When a C atom (bonded to O, and to 2 Mo of the surface) of intact adsorbed CO on O-covered Mo(110) (0.50 ML, threefold sites, 2×1) (coverage 0.89 per nm²) is calculated with RPBE ΔSCF on r²SCAN+rVV10 geometries, the core-level C 1s binding energy (from the Fermi level, calibrated to one measured line) is 285.13 eV.

When an O atom (bonded to 2 In and 1 Ga; 3.09 Å from the defect) at interstitial H (charge +1; as a hydroxyl; nearest metals In at 2.5 Å, In at 2.6 Å, In at 2.7 Å, In at 2.9 Å and In at 3.1 Å) in amorphous InGaZnO_x (In/Ga/Zn molar ratio 10/1/1) is calculated with r²SCAN (remark: not checked against measurements; a learned potential made the glass; includes a lasting rearrangement of the glass; without the cell's charged background, about 0.2 eV higher per unit of positive charge; with the core hole its sign may differ), the initial-state O 1s binding-energy shift (relative to its element's mean in the defect-free film) is -0.12 eV and the initial-state O 1s binding-energy shift (relative to the same atom without the defect) is 0.02 eV.

We ran r²SCAN+rVV10 on Al in place of Hf paired with a vacancy of O at the 180° domain wall on (110) in polar orthorhombic (Pca21) HfO2 (with the tetragonal pattern reversed and the polar layers in register, charge +1, defect at (0, 0, 0) and (0.25, -0.25, 0.25) of the non-polar parent's cell, 3-fold O site, one defect per 73 Å² of wall) and found that its shortest bond of Al (at its best place at the wall) is 1.83 Å, its Bader charge of Al (at its best place at the wall) is 2.59 e, its shortest bond of Al (in its preferred domain) is 1.83 Å and its Bader charge of Al (in its preferred domain) is 2.59 e.

We ran HSE06-D3(BJ)//r²SCAN+rVV10 with a CCSD(T) cluster correction on the etch step (*O)2SiF2 + H2(g) → (*O)SiHF2 + *OH (H2 breaking the Si-O back bond; once the site has reacted with 1 HF) on amorphous SiO2 with a surface OH density of 4.1 nm⁻² (at the Si that starts bonded to F at 1.57, F at 1.58, O at 1.60 and O at 1.61 Å, whose 1.61 Å bond breaks, 1.45 nm² cell) (remark: not checked against measurements; one patch of a glass that a learned potential made; one site of one small amorphous model; the surface is metastable, as it has a lower form) and found that its adsorption energy before reaction (negative if bound) is -0.05 eV and its reaction energy (from the separated reactants to the product) is 0.81 eV.

When wurtzite-type GaN with yttrium substituted on 8.33% of the cation sites ((0001) film at +3% biaxial strain, one quasi-random Ga44Y4N48 cell, single domain) is calculated with r²SCAN+rVV10 (remark: not checked against measurements), the elastic constant C11 is 278 GPa, the elastic constant C12 is 98 GPa, the elastic constant C13 is 93 GPa, the elastic constant C33 is 289 GPa and the elastic constant C44 is 93 GPa.

When an isolated pair of neutral Ar and Ca atoms (lowest electronic state found) is calculated with scalar-relativistic r²SCAN, the highest occupied orbital energy (1.8 Å apart) is -3.18 eV, the highest occupied orbital energy (2 Å apart) is -3.21 eV, the highest occupied orbital energy (2.2 Å apart) is -3.24 eV, the highest occupied orbital energy (2.4 Å apart) is -3.29 eV, the highest occupied orbital energy (2.6 Å apart) is -3.35 eV and the highest occupied orbital energy (2.8 Å apart) is -3.42 eV.

We ran HSE06 on r²SCAN+rVV10 geometries on Hf/C co-substituted B1-AlN (Hf on 8.33% of cation sites, C on 8.33% of anion sites) (stress-free, one quasi-random Al44Hf4C4N44 cell) (remark: this method missed its lab check) and found that its calculated band gap (counting any defect levels) is 3.2 eV.

When indium at the hafnium position neighboring the oxygen vacancy in monoclinic HfO2 in #14 (charge -2, spin 1/2, on the O site with 3 Hf at a mean 2.08 Å, about C1 symmetry, nucleus: Hf with 6 O at 2.10 to 2.24 Å, with the most spin) is calculated with HSE, the net spin on the atom (in its Voronoi cell) is 0.377 electrons, the net s spin on the atom (in its PAW sphere) is 0.002 electrons, the net p spin on the atom (in its PAW sphere) is 0.004 electrons and the net d spin on the atom (in its PAW sphere) is 0.290 electrons.

When the reaction N-H* + Ru(EtCp)2 → N-Ru(EtCp)* + EtCpH (Ru(EtCp)2 = bis(ethylcyclopentadienyl)ruthenium) at a full inhibitor layer of butanal (bound by butanal → C4H8O*; 0.9 per nm²) on amorphous Si3N4 with surface densities of 4.3 NH2 and 4.3 NH per nm² (1.16 nm² cell, gas at 10 Pa) is calculated with transition-state theory on r²SCAN+rVV10 (remark: not checked against measurements; its edge-sharing tetrahedra may be unusually reactive; one patch of a glass that a learned potential made; the slab has a lower form; with estimated vibrations), the log10 of the rate constant of desorption of the gaseous product in s⁻¹ (250 °C) is 9.0 and the log10 of the reaction probability per collision (250 °C) is -19.7.

We ran r²SCAN with HSE06 band edges on an interstitial gold atom in wurtzite GaN in #186 (remark: a lower state may be missing; spin-orbit coupling matters here, and is left out; less sure for a partly filled d or f shell; the host's gap may be too narrow) and found that its transition level above valence band (+1/0) is 3.04 eV and its transition level below conduction band (+1/0) is 0.17 eV.

When a lone Al adatom on Cl/Si(111) with every first-layer Si atom bearing one Cl is calculated with transition-state theory on rev-vdW-DF2 with r²SCAN+rVV10's prefactor (remark: the same calculation in r2SCAN+rVV10 missed its lab check on barriers; only a scale, as the barrier is under 3 kT), the rate per path of hopping in the easiest direction (250 °C) is 1.4e+11 s⁻¹ and the rate per path of hopping in the easiest direction (400 °C) is 2.7e+11 s⁻¹.

We ran ωB97M-V//ωB97X-D3(BJ) on the ionizing collision of an electron with a free CHF2CF2CH2F molecule producing CHF2CF2CHF + H⁺ + 2e (parent molecule: 1,1,2,2,3-pentafluoropropane) and found that its thermochemical threshold energy at 0 K is 17.73 eV.